Simulation summary

Calculations on the La2PtAl6Si4(10-11) surface [No. 166] (10.8 Å slab) with PET-OMat-S (machine-learned potential) yield a surface energy of 1.13 J/m².
Calculations on TiIrRh2 [No. 123] with RPA@r2SCAN yield an energy of mixing from TiIr3 and TiRh3 in the Pm-3m structure of 1.365 meV/atom.